Calculated properties

monoclinic Ba6Se4S (C2/m, no. 12) by PET-OMAD-S (machine-learned potential) => G_Hill 19.94 GPa, VRH Young's modulus 49.98 GPa, highest Γ-point phonon frequency of the simulation cell 179.1 cm^-1, excess enthalpy over a mechanical mixture of C2/m Ba6S5 and C2/m Ba6Se5 2.354 meV atom⁻¹, Poisson's ratio (Hill) 0.253, polycrystalline longitudinal sound velocity 3.560 km s⁻¹
triclinic WMo4Ni (P-1, no. 2) by SevenNet-l3i5 (machine-learned potential) => G_Hill 50.66 GPa, VRH Young's modulus 142.1 GPa, Poisson's ratio (Hill) 0.402, polycrystalline longitudinal sound velocity 5.229 km s⁻¹, speed of sound (shear waves, polycrystal) 2.113 km s⁻¹, θD from the mean sound velocity 287.1 K
MoPt3Cu2 (P4/mmm) by SevenNet-0 (machine-learned potential) => G_Hill 54.91 GPa, VRH Young's modulus 152.3 GPa, stiffness matrix element C11 321.1 GPa, stiffness matrix element C12 204.8 GPa, stiffness matrix element C13 180.4 GPa, stiffness matrix element C33 266.0 GPa
orthorhombic WTi2IrO8 (Cmm2, no. 35) by MACE-MPA-0 (machine-learned potential) => G_Hill 70.30 GPa, VRH Young's modulus 189.2 GPa, Poisson's ratio (Hill) 0.345
Sc5Al3N8 (R-3m) by PBEsol => G_Hill 157.8 GPa, VRH Young's modulus 384.4 GPa, stiffness matrix element C11 456.7 GPa, stiffness matrix element C12 125.7 GPa
cubic CuSnSb (F-43m, no. 216) by PBEsol => G_Hill 32.18 GPa, VRH Young's modulus 84.44 GPa, stiffness matrix element C11 150.2 GPa, stiffness matrix element C12 37.07 GPa, stiffness matrix element C44 21.65 GPa, Poisson's ratio (Hill) 0.312
orthorhombic CoNiSi (Pnma, no. 62) by MACE-MPA-0 (machine-learned potential) => G_Hill 85.78 GPa, VRH Young's modulus 226.6 GPa, Poisson's ratio (Hill) 0.321, polycrystalline longitudinal sound velocity 6.563 km s⁻¹, speed of sound (shear waves, polycrystal) 3.370 km s⁻¹, θD from the mean sound velocity 510.3 K
trigonal Bi2STeCl2 (P3m1, no. 156) by rVV10 => G_Hill 12.97 GPa, VRH Young's modulus 33.50 GPa, stiffness matrix element C11 56.54 GPa, stiffness matrix element C12 23.23 GPa
hexagonal SrCd6Zn3Ag (P-6m2, no. 187) by PET-OMat-S (machine-learned potential) => G_Hill 13.36 GPa, VRH Young's modulus 36.71 GPa, stiffness matrix element C11 64.50 GPa, stiffness matrix element C12 44.17 GPa, stiffness matrix element C13 36.35 GPa, stiffness matrix element C33 73.49 GPa
CaPd2Zn2 (I4/mmm) by PET-OMat-S (machine-learned potential) => G_Hill 22.49 GPa, VRH Young's modulus 61.22 GPa, stiffness matrix element C11 92.90 GPa, stiffness matrix element C12 45.98 GPa, stiffness matrix element C13 72.73 GPa, stiffness matrix element C33 126.8 GPa
tetragonal RuPtNi2 (P4/mmm, no. 123) by PET-OMat-S (machine-learned potential) => G_Hill 101.7 GPa, VRH Young's modulus 266.4 GPa, stiffness matrix element C11 397.6 GPa, stiffness matrix element C12 141.2 GPa, stiffness matrix element C13 183.1 GPa, stiffness matrix element C33 296.7 GPa
trigonal ordered Ga0.625Al0.375Te0.125Se0.875 (P3m1, no. 156) by MACE-MPA-0+D3(BJ) (machine-learned potential) => G_Hill 18.98 GPa, VRH Young's modulus 48.28 GPa, stiffness matrix element C11 76.85 GPa, stiffness matrix element C12 24.57 GPa, stiffness matrix element C13 17.10 GPa, stiffness matrix element C33 53.09 GPa
Hf2Ti2P5 (C2/m) by PET-MAD-S 1.6 (machine-learned potential) => G_Hill 82.09 GPa, VRH Young's modulus 196.4 GPa, highest Γ-point phonon frequency of the simulation cell 391.2 cm^-1, excess enthalpy over a mechanical mixture of I4/m Ti4P5 and I4/m Hf4P5 5.497 meV atom⁻¹, Poisson's ratio (Hill) 0.197, polycrystalline longitudinal sound velocity 5.897 km s⁻¹
cubic TiTaMoIr (F-43m, no. 216) by PET-MAD-S 1.6 (machine-learned potential) => G_Hill 94.29 GPa, VRH Young's modulus 245.4 GPa, stiffness matrix element C11 335.0 GPa, stiffness matrix element C12 141.2 GPa, stiffness matrix element C44 92.58 GPa, Poisson's ratio (Hill) 0.301
tetragonal NaAgC2 (P4/mmm, no. 123) by HSEsol => G_Hill 20.61 GPa, VRH Young's modulus 53.07 GPa, Poisson's ratio (Hill) 0.287
monoclinic HgMg2S2Se (Cm, no. 8) by PET-OMAD-S (machine-learned potential) => G_Hill 15.35 GPa, VRH Young's modulus 41.99 GPa, Poisson's ratio (Hill) 0.367, polycrystalline longitudinal sound velocity 4.069 km s⁻¹, speed of sound (shear waves, polycrystal) 1.863 km s⁻¹, θD from the mean sound velocity 215.1 K
orthorhombic Ag2BiInS4 (Pmn21, no. 31) by PBEsol (remark: doubtful: it relaxed to a cell whose proportions differ from the given one's by over 8%) => G_Hill 7.09 GPa, VRH Young's modulus 20.36 GPa, Poisson's ratio (Hill) 0.435
monoclinic Ba2MnB2O6 (C2/m, no. 12) by PBEsol (remark: not the ground state) => G_Hill 34.14 GPa, VRH Young's modulus 90.69 GPa, largest local spin magnetic moment μ_spin 4.285 μ_B, Poisson's ratio (Hill) 0.328, polycrystalline longitudinal sound velocity 5.001 km s⁻¹, speed of sound (shear waves, polycrystal) 2.530 km s⁻¹
trigonal Na2TeF6 (P312, no. 149) by SevenNet-l3i5 (machine-learned potential) => G_Hill 12.44 GPa, VRH Young's modulus 32.23 GPa, stiffness matrix element C11 51.75 GPa, stiffness matrix element C12 25.33 GPa, stiffness matrix element C13 16.84 GPa, stiffness matrix element C33 28.97 GPa
tetragonal V7Ru (I4/mmm, no. 139) by PET-OMat-S (machine-learned potential) => G_Hill 48.88 GPa, VRH Young's modulus 135.3 GPa, stiffness matrix element C11 255.8 GPa, stiffness matrix element C12 194.2 GPa, stiffness matrix element C13 137.9 GPa, stiffness matrix element C33 308.9 GPa
hexagonal HfNi3Ge2 (P63/mmc, no. 194) by SevenNet-0 (machine-learned potential) => G_Hill 20.78 GPa, VRH Young's modulus 59.73 GPa, stiffness matrix element C11 205.8 GPa, stiffness matrix element C12 153.0 GPa, stiffness matrix element C13 121.8 GPa, stiffness matrix element C33 219.4 GPa
PdSeS (P213) by MACE-MPA-0 (machine-learned potential) => G_Hill 22.36 GPa, VRH Young's modulus 60.49 GPa, highest Γ-point phonon frequency of the simulation cell 280.4 cm^-1, Poisson's ratio (Hill) 0.353, polycrystalline longitudinal sound velocity 3.941 km s⁻¹, speed of sound (shear waves, polycrystal) 1.879 km s⁻¹
tetragonal LiAlS2 (lithium aluminum disulfide) (I-42d, no. 122) by PET-MAD-S 1.6 (machine-learned potential) => G_Hill 23.37 GPa, VRH Young's modulus 60.20 GPa, stiffness matrix element C11 65.79 GPa, stiffness matrix element C12 31.47 GPa, stiffness matrix element C13 41.21 GPa, stiffness matrix element C33 68.78 GPa
triclinic ordered KAlSe1.5S0.5 (P1, no. 1) by PET-OMat-S (machine-learned potential) => G_Hill 7.52 GPa, VRH Young's modulus 19.11 GPa, highest Γ-point phonon frequency of the simulation cell 461.0 cm^-1, excess enthalpy over a mechanical mixture of C2/c KAlS2 and C2/c KAlSe2 1.383 meV atom⁻¹, Poisson's ratio (Hill) 0.270, polycrystalline longitudinal sound velocity 2.967 km s⁻¹
monoclinic Cd4ZnHgS3Te3 (Cm, no. 8) by PET-OMAD-S (machine-learned potential) => G_Hill 15.61 GPa, VRH Young's modulus 42.29 GPa, highest Γ-point phonon frequency of the simulation cell 281.7 cm^-1, excess enthalpy over a mechanical mixture of Cm Cd4Hg2S3Te3 and Cm Cd4Zn2S3Te3 -4.430 meV atom⁻¹, Poisson's ratio (Hill) 0.355, polycrystalline longitudinal sound velocity 3.436 km s⁻¹
TaVAl6 (P4/mmm) by PET-OMAD-S (machine-learned potential) => G_Hill 90.24 GPa, VRH Young's modulus 219.0 GPa, stiffness matrix element C11 223.3 GPa, stiffness matrix element C12 109.1 GPa, stiffness matrix element C13 54.98 GPa, stiffness matrix element C33 260.7 GPa
Zr2V3Pt (P63/mmc) by MACE-MPA-0 (machine-learned potential) => G_Hill 44.50 GPa, VRH Young's modulus 120.4 GPa, stiffness matrix element C11 192.3 GPa, stiffness matrix element C12 114.3 GPa, stiffness matrix element C13 100.5 GPa, stiffness matrix element C33 216.2 GPa
trigonal ordered In0.25Al0.75As0.75Sb0.25 (P3m1, no. 156) by PET-OMat-S (machine-learned potential) => G_Hill 30.27 GPa, VRH Young's modulus 76.83 GPa, stiffness matrix element C11 97.82 GPa, stiffness matrix element C12 37.56 GPa, stiffness matrix element C13 28.54 GPa, stiffness matrix element C33 114.2 GPa
triclinic Bi8S9O3 (P1, no. 1) by MACE-MPA-0 (machine-learned potential) => G_Hill 5.44 GPa, VRH Young's modulus 14.82 GPa, highest Γ-point phonon frequency of the simulation cell 467.1 cm^-1, Poisson's ratio (Hill) 0.363, polycrystalline longitudinal sound velocity 1.970 km s⁻¹, speed of sound (shear waves, polycrystal) 0.914 km s⁻¹
tetragonal LaIrGe2Si (I4mm, no. 107) by SevenNet-0 (machine-learned potential) => G_Hill 22.11 GPa, VRH Young's modulus 62.62 GPa, stiffness matrix element C11 141.7 GPa, stiffness matrix element C12 106.9 GPa, stiffness matrix element C13 116.2 GPa, stiffness matrix element C33 159.8 GPa
Co3Ni2Si10 (I4/mmm) by SevenNet-0 (machine-learned potential) => G_Hill 17.98 GPa, VRH Young's modulus 51.87 GPa, stiffness matrix element C11 183.5 GPa, stiffness matrix element C12 120.5 GPa, stiffness matrix element C13 144.6 GPa, stiffness matrix element C33 166.8 GPa
tetragonal PtNi2Cu3Al6 (I4mm, no. 107) by PET-OMat-S (machine-learned potential) => G_Hill 42.36 GPa, VRH Young's modulus 115.5 GPa, stiffness matrix element C11 227.3 GPa, stiffness matrix element C12 63.48 GPa, stiffness matrix element C13 128.0 GPa, stiffness matrix element C33 174.1 GPa